Simulation summary

At the r²SCAN level, TiMg2B6 in P6/mmm shows a calculated energy gap of 0.00 eV.
At the HSE06 with spin-orbit coupling level, Zr2N2ICl in R3m shows a calculated energy gap of 1.10 eV.
At the HSE06 level, iron metagermanate in P-1 shows a calculated energy gap of 2.26 eV.
According to HSE06, AlZn2CuS4 in Pmn21 has a calculated energy gap of 3.22 eV.
According to TASK, magnesium dithiocyanate in P21/c has a calculated energy gap of 4.22 eV.
According to G0W0 with spin-orbit coupling, Hg2SrO2 in C2/m has a calculated energy gap of 2.82 eV.
At the HSE06 level, ZrGeTe3Se in Pmn21 shows a calculated energy gap of 1.23 eV.
At the HSE06 level, CuCsCl2 in Cmcm shows a calculated energy gap of 3.48 eV.
At the HSE06 level, Pb2TlRbF6 in Amm2 shows a calculated energy gap of 4.20 eV.
According to optB86b-vdW, Ta2SnNaS4 in R-3m has a calculated energy gap of 0.00 eV.
At the HSE06 level, CaMgNiH4 in P213 shows a calculated energy gap of 2.87 eV.
According to r²SCAN, cubic Laves phase Ru2La has a calculated energy gap of 0.00 eV. In experiments on Ru2La (Fd-3m), the band gap is 0 eV (Laves, a metal, no gap).
According to HSE06, SrPb2I6 in P-31m has a calculated energy gap of 3.47 eV.
At the r²SCAN level, AgAu2Sn3Sb3 in R3m shows a calculated energy gap of 0.00 eV.
According to HSE06, trisodium yttrium hexafluoride in R3 has a calculated energy gap of 8.91 eV.
At the HSE06 level, ZrIn2Br6 in R-3 shows a calculated energy gap of 2.84 eV.